First-principles data

| Compound | Space group | Theory | Remark | Result |
|---|---|---|---|---|
| PdO2 | Pa-3 | SevenNet-l3i5 (machine-learned potential) | - | average volume per atom 11.7 Å3/atom |
| half-Heusler TaIrSn | - | DFT-r2SCAN | - | formation energy -0.63 eV per atom |
| GaB4N3P2 | Imm2 | DFT-PBEsol | - | compression modulus 206 GPa |
| TiW4 | R-3m | DFT-HSE06 | - | computed bandgap 0.00 eV |
| Ba2H2O2ClBr | P3m1 | DFT-HSE06 | - | average volume per atom 23.1 Å3/atom |
| PtPdAgAl | P4mm | DFT-PBEsol | - | average volume per atom 14.8 Å3/atom |
| K2HfNbO6 | Fm-3m | DFT-PBEsol | - | formation energy -2.64 eV per atom |
| ordered Mg0.75Hg0.25Te | Pm | evGW0@r²SCAN | - | computed bandgap 2.23 eV |
| PbGaAlSe4 | P4/nbm | DFT-HSE06 | - | density 5.530 g/cc; mean NN distance 2.522 angstrom; a 7.724 angstrom; length of lattice vector c 6.238 angstrom; avg. NN distance at the Se site (2 neighbors) 2.415 angstrom |
| Fe3Al2Si | P4/mmm | DFT-r2SCAN | - | lowest zone-centre optic mode frequency (negative when imaginary) 162.8 cm-1 |
| ZrTiZn2Si4 | P4mm | DFT-r2SCAN | - | formation energy -0.39 eV per atom |
| Ga2Se2Te | R-3m | DFT (LDA) | without LO-TO splitting | highest Γ-point phonon frequency 231 cm-1 |
| RbLiPtF6 | P312 | DFT-r2SCAN | doubtful | directionally averaged hole effective mass (harmonic mean) 7.007 m0 |
| YScSb2O8 | I-4m2 | DFT-HSE06 | - | maximum phonon frequency at Γ (simulation cell) 866.1 cm-1 |
| Cd3SSeTe | Imm2 | PET-OMat-S (machine-learned potential) | without LO-TO splitting | highest Γ-point phonon frequency 232 cm-1 |
| Cd2Zn3S4Se | R3m | PET-OMAD-S (machine-learned potential) | - | Voigt–Reuss–Hill shear modulus 23.73 GPa; VRH Young's modulus 63.51 GPa; elastic stiffness coefficient c11 96.59 GPa; elastic stiffness coefficient c12 50.70 GPa; elastic stiffness coefficient c13 43.27 GPa; elastic stiffness coefficient c33 122.8 GPa |